{"formula": "monoclinic HfO2", "sg": "P21/c, No. 14", "case": "nearest-neighbor W_{Hf}–Sn_{Hf} pair, charge +1, spin 1/2, about C1 symmetry, nucleus: Hf with 7 O at 2.03 to 2.23 Å, 3.43 Å from the atom with the most spin", "xc": "PBEsol on HSE06 geometries", "net spin on the atom (in its Voronoi cell) [electrons]": 0.008}
{"formula": "beta-CSi", "case": "Au_{Si} center, 3C polytype, charge -1, spin 1, about C3v symmetry, nucleus: Si with 4 C at 1.82 to 1.90 Å, 3.06 Å from the atom with the most spin, mean of 3 alike", "xc": "PBEsol on HSE06 geometries", "remark": "the ground state is unsure", "net spin on the atom (in its Voronoi cell) [electrons]": 0.015}